Simulation summary

When A15 GeMo3 (Pm-3n, cubic) is calculated with r²SCAN, the ΔHf is -0.16 eV per atom. Experimentally, it has a formation enthalpy of -21 kJ/mol. We ran r²SCAN on Y3AlN2 (P63/mmc) and found that its ΔHf is -1.36 eV per atom. When triclinic Bi2Cs2O5 (P1, triclinic) is calculated with r²SCAN, the ΔHf is -1.32 eV per atom. When tetragonal Ba2CoO7Si2 is calculated with r²SCANh, the ΔHf is -2.97 eV per atom. We ran r²SCAN on hexagonal Ga3Nd (P6_3/mmc, hexagonal) and found that its ΔHf is -0.63 eV per atom. When monoclinic GeO5SrZr (C2/c, monoclinic) is calculated with r²SCAN, the ΔHf is -2.99 eV per atom. We ran r²SCAN+rVV10 on tetragonal Cd2ISb (I-42d, tetragonal) and found that its ΔHf is -0.27 eV per atom. We ran r²SCAN on Sr4PdZn3 (Pmm2) and found that its ΔHf is -0.33 eV per atom. When orthorhombic S3TaTl (Pnma, orthorhombic) is calculated with r²SCAN, the ΔHf is -0.96 eV per atom. We ran r²SCAN on tetragonal Pd15Th4Tl (P4/m, tetragonal) and found that its ΔHf is -0.84 eV per atom. We ran r²SCAN+rVV10 on Co3O4 (Fd-3m) and found that its ΔHf is -1.41 eV per atom. In the lab, it shows a formation enthalpy of -910 kJ/mol (298.15 K, emf). We ran r²SCAN on monoclinic Ba3CaO8Pb2 (Pm, monoclinic) and found that its ΔHf is -2.18 eV per atom.